Computed values

Crystal	Space group	Case	Method	Result
Hf4AlP	I422	-	WC	near-Fermi-level density of states (DOS, window half-width ≈ 0.2 eV) 0.407 states/eV per atom
Ca2PdN2	I4/mmm	-	r²SCAN+rVV10	near-Fermi-level density of states (DOS, window half-width ≈ 0.2 eV) 0.866 states/eV per atom
SrFeCoSi2	I-4m2	+0.75% biaxial strain in the (001) plane	r²SCAN	near-Fermi-level density of states (DOS, window half-width ≈ 0.2 eV) 0.552 states/eV per atom; E_strained − E_unstrained 1.391 meV atom⁻¹; average in-plane normal stress (+ tensile, − compressive) 1.803 GPa
Ga3PBi2	#156	-	LDA	near-Fermi-level density of states (DOS, window half-width ≈ 0.2 eV) 0.130 states/eV per atom